Calculated properties

[rVV10] Ni7Si [Fm-3m], Al incorporated on the Si sublattice (AlSi), on 1 of 4 sublattice sites: substitution energy = -0.20 eV
[r2SCAN+D3(BJ)] CaLaSi2 [Cmcm]: calculated band-gap energy = 0.00 eV
[PBEsol] Sm2MnNiO6 [P21/c], neutral Ni-on-Mn antisite, 40-atom cell, from the pure elements: formation enthalpy = 2.90 eV
[PBEsol] K4CuAgSb2 [C2/m]: bulk modulus B = 20 GPa
[r2SCAN] (110)-oriented V2Ta3C5 surface [I4/mmm], slab thickness = 8.7 Å: electron work function = 3.73 eV
[WC] (11-20)-oriented La2AsSb surface [P6_3/mmc], slab thickness = 4.4 Å: VBM depth below vacuum = 3.57 eV
[r2SCAN] anti-CdI2-type Ti2O [P-3m1]: a-axis length = 2.956 Å, length of lattice vector c = 4.824 Å; vs observed: a = 2.959 Å (anti-CdI2 type, 298 K)
[HSE06] CdSr2AsSb [Cmc2_1], Sn incorporated on the Sb sublattice (SnSb), on 1 of 6 sublattice sites (remark: doubtful): substitution energy = 1.69 eV
[r2SCAN] GaZnMg [P-6m2], Ag incorporated on the Zn sublattice (AgZn), on 1 of 12 sublattice sites: average DOS within approximately ±0.4 eV of the Fermi level = 0.267 states/eV per atom
[HSEsol] Li4MgZnCd2As4 [I-42m]: hole effective mass mh* harmonically averaged over directions = 0.189 m₀, Li2MgCdAs2–Li2ZnCdAs2 mixing energy (P-4m2 endmembers as reference) = 1.741 meV per atom
[PBEsol] CrSrF6 [R-3m]: net spin moment = 0.25 Bohr magnetons per atom
[PET-OMat-S (machine-learned potential)] AlNiTi2 [I4/mmm]: bulk modulus B = 127 GPa
[HSE06] (100)-oriented CuAg7 surface [Cmmm], slab thickness = 19.4 Å (remark: doubtful: it includes the strain energy of another functional's geometry): specific surface energy = 0.94 J/m^2
[r2SCAN] Zr3Ni4Ge2Si2 [Immm]: Debye temperature (elastic) = 522.1 K
[rev-vdW-DF2] Sb2AsTe2 [C2/m]: average DOS within approximately ±0.4 eV of the Fermi level = 0.309 states/eV per atom
[PBEsol] Ca2Pd3AuGa4 [P-4m2], neutral Pd vacancy (4-fold site), 30-atom cell: average DOS within approximately ±0.4 eV of the Fermi level = 0.488 states/eV per atom